Simulation summary

We ran r²SCAN+rVV10 on a shorted capacitor of wurtzite Al0.67Sc0.33N (0001) on Al(111) and under Ru(0001) (8 cation planes thick, ordered alloy with zigzag chains of the rarer cation, fcc Al and hcp Ru strained to fit the film, abrupt single-domain model, polarized away from the top interface, at the interface that the polarization points away from) (remark: not checked against measurements) and found that its areal density of contacts from the film's Al to the electrode's Ru is 13.3 per nm², its shortest length of contacts from the film's Al to the electrode's Ru is 2.69 Å and its mean length of contacts from the film's Al to the electrode's Ru is 2.91 Å.